Within MACE-MPA-0 (machine-learned potential), NbHf<sub>2</sub>O<sub>6</sub> [P-3m1] (-3.6% strain applied along the [0001] axis) is found to have a V/N of 10.7 Å³/atom.

K<sub>3</sub>SbS<sub>3</sub> [R3c] was studied in PET-OMAD-S (machine-learned potential), where its lowest optical phonon frequency at Γ (imaginary shown as negative) equals 57.32 cm^-1.

Within PBE+U, Mo<sub>2</sub>CrBa<sub>4</sub>O<sub>12</sub> [R-3m] is found to have a V/N of 13.9 Å³/atom.

Within revPBE, Ag<sub>7</sub>InO<sub>4</sub> [C2/m] is found to have a calculated E<sub>gap</sub> of 0.00 eV.

ordered Ga<sub>0.2</sub>Al<sub>0.8</sub>P [R3m] (+1% isotropic strain within the (0001) plane) was studied in GFN1-xTB (tight binding), where its V/N equals 22.0 Å³/atom.

ZrCl<sub>4</sub> [P2/c] (external pressure of 1.5 GPa) was studied in PBE+D3(BJ), where its electron effective mass equals 2.25 m0.

Within rev-vdW-DF2, SI<sub>2</sub> [P4<sub>2</sub>/mnm] is found to have a V/N of 37.0 Å³/atom.

Within PW91, AuGeN [P63mc] (remark: doubtful: it includes the strain energy of another functional's geometry) is found to have a formation energy from the elements of 0.34 eV per atom.